RPBE//r2SCAN+rVV10 predicts that the reaction O-H* + MoO2Br2 → O-MoO2Br* + HBr on model Ru native oxide: disordered RuO$_2$ overlayer on Ru(0001), 3.8 OH per nm² (surface cell area 1.57 nm²) (remark: r2SCAN+rVV10 missed its lab check on barriers; its electronic state is in doubt; one patch of a glass that a learned potential made) has a transition-state energy relative to the separated reactants of 0.81 eV.
optB88-vdW//r2SCAN+rVV10 gives the reaction HfCl4 → HfCl3* + Cl* at a full inhibitor layer of CF3C2H4SH (bound by CF3C2H4SH → C3H4SF3* + ½ H2; 6.1 per nm²) on clean Cu(111) surface (surface cell area 1.48 nm²) (remark: not checked against measurements; a higher saddle may lie on the way; a surface atom is drawn up, over an unknown barrier; an unconfirmed saddle) a transition-state energy relative to the separated reactants of 2.53 eV, an energy barrier with respect to the adsorbed state of 3.02 eV and a ΔE‡ shift of the TS level by the inhibitor (inhibited − uninhibited, best site on each) of 3.24 eV.
ωB97M-V//r2SCAN+rVV10 predicts that the reaction O-H* + Hf(NMe2)4 → O-Hf(NMe2)3* + HNMe2 (Hf(NMe2)4 = tetrakis(dimethylamido)hafnium) at a full inhibitor layer of 1-hexyne (bound by BuCCH + OH* → C6H9* + H2O; 5.0 per nm²) on amorphous HfO$_2$ with 6.7 OH/nm² (surface cell area 1.19 nm²) (remark: not checked against measurements; from a constrained structure, not a true saddle; one patch of a glass that a learned potential made) has a transition-state energy relative to the separated reactants of 4.34 eV, an energy barrier with respect to the adsorbed state of 5.22 eV and a ΔE‡ shift of the TS level by the inhibitor (inhibited − uninhibited, best site on each) of 6.47 eV.
r2SCAN+rVV10 predicts that the reaction Hf(MeCp)2Me2 → Hf(MeCp)2Me* + Me* (Hf(MeCp)2Me2 = dimethylbis(methylcyclopentadienyl)hafnium) on clean Mo(110) surface (surface cell area 1.12 nm²) (remark: this method missed its lab check on barriers; from a constrained structure, not a true saddle) has a transition-state energy relative to the separated reactants of -1.42 eV.
optB88-vdW//r2SCAN+rVV10 predicts that the reaction Mo(cht)(CO)3 → Mo(cht)(CO)2* + CO* (and then CO leaves to the gas; Mo(cht)(CO)3 = tricarbonyl(cycloheptatriene)molybdenum) at a full inhibitor layer of ethanol (bound by EtOH → C2H5O* + ½ H2; 6.7 per nm²) on bare TiN(100) (1.78 nm² cell) (remark: not checked against measurements; a higher saddle may lie on the way; from a constrained structure, not a true saddle) has a transition-state energy relative to the separated reactants of 1.76 eV and a ΔE‡ shift of the TS level by the inhibitor (inhibited − uninhibited, best site on each) of 2.60 eV.
rev-vdW-DF2//r2SCAN+rVV10 gives the reaction Hf(NMe2)4 → C8H23HfN4* + H* (by C-H scission, on the surface's metal atoms; Hf(NMe2)4 = tetrakis(dimethylamido)hafnium) at a full inhibitor layer of aniline (bound by aniline → C6H6N* + ½ H2; 4.0 per nm²) on (2×2) oxygen-covered Ru(0001) surface (¼ ML in threefold hcp sites) (surface cell area 1.76 nm²) (remark: not checked against measurements) a transition-state energy relative to the separated reactants of 1.08 eV, an energy barrier with respect to the adsorbed state of 1.69 eV and a ΔE‡ shift of the TS level by the inhibitor (inhibited − uninhibited, best site on each) of 3.00 eV.
r2SCAN+rVV10 predicts that the reaction [C6H5N]H* + Y(MeCp)3 → [C6H5N]Y(MeCp)2* + MeCpH (Y(MeCp)3 = tris(methylcyclopentadienyl)yttrium) at a full inhibitor layer of aniline (bound by aniline → C6H6N* + ½ H2; 2.7 per nm²) on clean W(110) surface (surface cell area 1.48 nm²) (remark: not checked against measurements) has a transition-state energy relative to the separated reactants of 0.91 eV, an energy barrier with respect to the adsorbed state of 2.00 eV, a reaction energy to the adsorbed products, relative to the separated reactants of 0.06 eV and a net reaction energy with reactants and products at infinite separation of 0.84 eV.
ωB97M-V//r2SCAN+rVV10 predicts that the reaction O-H* + AlHMe2 → O-AlMe2* + H2 (AlHMe2 = hydridodimethylaluminium) at a full inhibitor layer of (dimethylamino)trimethylsilane (bound by SiMe3(NMe2) + H* → SiC3H9* + C2H7N; 0.7 per nm²) on methylated amorphous SiO2 (a model of SiOCH), with 2.8 Si-CH3 and 1.4 OH per nm² (1.45 nm² cell) (remark: not checked against measurements; one patch of a glass that a learned potential made; the slab may have a lower form) has a transition-state energy relative to the separated reactants of 0.45 eV, an energy barrier with respect to the adsorbed state of 1.36 eV, a ΔE‡ shift of the TS level by the inhibitor (inhibited − uninhibited, best site on each) of 1.04 eV, a reaction energy to the adsorbed products, relative to the separated reactants of -1.19 eV and a net reaction energy with reactants and products at infinite separation of -1.08 eV.
r2SCAN+rVV10 predicts that the reaction O-H* + Ru(EtCp)(dmpd) → O-Ru(dmpd)* + EtCpH (Ru(EtCp)(dmpd) = (2,4-dimethylpentadienyl)(ethylcyclopentadienyl)ruthenium) on amorphous MoO3 with 4.1 OH per nm² (a model of molybdenum's native oxide) (1.46 nm² cell) (remark: this method missed its lab check on barriers; a spin crossing wasn't calculated; an approximate top, which may be no true saddle; its electronic state is in doubt; one patch of a glass that a learned potential made; the path was followed in a higher electronic state) has a transition-state energy relative to the separated reactants of -0.21 eV.
r2SCAN+rVV10 predicts that the reaction Ru(tmm)(CO)3 → Ru(tmm)(CO)2* + CO (Ru(tmm)(CO)3 = tricarbonyl(trimethylenemethane)ruthenium) at a full inhibitor layer of aniline (bound by aniline → aniline*; 0.9 per nm²) on amorphous Al2O3 with 7.2 F per nm² (1.11 nm² cell) (remark: not checked against measurements; an unconfirmed saddle; one patch of a glass that a learned potential made; the slab has a lower form) has a transition-state energy relative to the separated reactants of 1.11 eV, an energy barrier with respect to the adsorbed state of 1.85 eV and a ΔE‡ shift of the TS level by the inhibitor (inhibited − uninhibited, best site on each) of 0.62 eV.
ωB97M-V//r2SCAN+rVV10 gives the reaction MoH2(C5H5)* + H2 → MoH3* + CpH on amorphous Si3N4 with 4.3 NH2 and 4.3 NH per nm², carrying the product of N-H* + MoCp2H2 → N-MoH2(C5H5)* + CpH (surface cell area 1.16 nm²) (remark: not checked against measurements; a lower path may exist; its edge-sharing tetrahedra may be unusually reactive; one patch of a glass that a learned potential made; the slab has a lower form) a transition-state energy relative to the separated reactants of 0.66 eV.
HSE06-D3(BJ)//r2SCAN+rVV10 gives the reaction O-H* + MoCl5 → O-MoCl4* + HCl at a full inhibitor layer of 3-hexyne (bound by hexyne + H* → C6H11*; 2.7 per nm²), less one molecule per cell, on a-WO$_3$ with 4.1 OH/nm² (W native oxide model) (surface cell area 1.46 nm²) (remark: not checked against measurements; from a constrained structure, not a true saddle; one patch of a glass that a learned potential made; the products lie above the transition state) a transition-state energy relative to the separated reactants of 0.02 eV and a ΔE‡ shift of the TS level by the inhibitor (inhibited − uninhibited, best site on each) of 0.27 eV.